According to GGA-PBEsol, NbTiCN (P3m1, trigonal) (remark: doubtful: it includes the strain energy of another functional's geometry) has a ΔHf of -0.84 eV/atom.
According to GW (G₀W₀@PBE), BaSnO2 (P4mm) has a theoretical band gap of 1.46 eV.
At the GGA-PBEsol level, InPb2NbO6 (P4/mmm) shows a ΔHf of -1.79 eV/atom.
According to r²SCAN, Al2TaTi (C2/m, monoclinic) (under uniaxial strain of +1.5% in the [010] direction) has an electronic density of states near the Fermi level (within about 0.4 eV) of 0.571 states/eV per atom.